{"compound": "glassy GeS2", "system": "reaction S-S + HBr → S-Br + H-S of one molecule with one S-S bond, at one 2.06 Å bond picked for a low transition state, with the attacked S bonded to 1 S and 1 Ge, and the leaving S to 2 S at an angle of 107° to the bond", "method": "r2SCAN on r2SCAN+rVV10 geometries", "remark": "barely checked against measurements; a learned potential made the glass; probably about 0.2 eV too low, to judge by coupled cluster on molecules; the highest of 3 saddles; a higher saddle may lie on the way", "energy of the activated complex relative to the free gas and the bare glass [eV]": 1.18, "ΔE‡ relative to the molecule's lowest minimum beside the bond [eV]": 1.23}
{"compound": "glassy GeSe2", "system": "reaction Se-Se + H2S → Se-SH + H-Se of one molecule with one Se-Se bond, average of 3 typical bonds", "method": "rev-vdW-DF2 on r2SCAN+rVV10 geometries", "remark": "barely checked against measurements; a learned potential made the glass; probably about 0.2 eV too low, to judge by coupled cluster on molecules; many such bonds gave no path; a higher saddle may lie on the way; at some sites a higher saddle may lie on the way", "energy of the activated complex relative to the free gas and the bare glass [eV]": 1.07, "ΔE‡ relative to the molecule's lowest minimum beside the bond [eV]": 1.39}